{"compound": "N1 W2", "space_group": "I4_1/amd", "system": "Ta_W", "method": "optB86b-vdW on r²SCAN geometries", "remark": "not checked against measurements; the host's order may not be its lowest", "Ta impurity formation energy, referenced to bulk Ta and bulk W [eV]": -1.42}
{"compound": "Si2N2O in non-crystalline form", "system": "one Kr atom, deepest energy well in a single cell, centered 2.52 Å from the closest atom of the undisturbed matrix, with a closest contact of 2.74 Å between Kr and O", "method": "r²SCAN+rVV10", "remark": "not checked against measurements; a learned potential made the glass", "gas insertion energy E_ins (w.r.t. the free gas, negative for binding) [eV]": 0.96, "change in zero-point energy on dissolution [eV]": 0.02}